Calculated properties

[r2SCAN+D4] Mg2BiAsO6 (space group Cmcm): calculated VBM–CBM gap = 4.10 eV
[PBEsol] Co4GaY (space group F-43m, cubic), -2% axial strain in the [001] direction: softest optical mode frequency at q = 0 (negative if unstable) = 107.1 cm^-1
[HSE06] Ag2S3Sb (space group Imm2, orthorhombic) (remark: doubtful: it relaxed to a cell whose proportions differ from the given one's by over 8%): formation energy from the elements = -0.17 eV per atom
[LDA] AlRbTe2 (space group C2/c, monoclinic): V/N = 35.5 Å3/atom